Computed values

InGaSe3 (Cc), wavelength: 470, thickness: 400, diameter: 20, bias: 0.8, gap: HSE06, bands: semilocal | AMSET (on r2SCAN's bands) | photodiode electron mobility μn: 203.3 cm² V⁻¹ s⁻¹ | hole mobility in the photodiode: 10.1 cm² V⁻¹ s⁻¹